With DFT-r2SCAN, we obtain for an In atom (neighbours O at 2.12, 2.13, 2.18, 2.55 and 2.57 Å; H at 1.77 Å; nearest metal Ga at 3.31 Å; 1.77 Å from the defect) at an O vacancy holding one H (charge 0; as H on metal; the missing O was bonded to 1 In, 1 Ga and 2 Zn; nearest metals Ga at 1.8 Å, Zn at 2.1 Å, In at 2.4 Å, Zn at 2.5 Å and Ga at 3.5 Å) in a-InGaZnO4 (cooling rate 3 K/ps) (remark: not checked against measurements; a learned potential made the glass; it may ionize in a larger cell; this method's Ga and In couplings were 30 to 70% too small in two measured radicals; the isotropic part lacks core polarization; this form is never the stable one in HSE06) an isotropic hyperfine parameter a for In-115 of 195 MHz, a smallest-magnitude principal value of the ¹¹⁵In hyperfine tensor of 184 MHz, a principal ¹¹⁵In hyperfine coupling constant of intermediate magnitude of 186 MHz and a principal value of A(¹¹⁵In) with the largest magnitude of 216 MHz.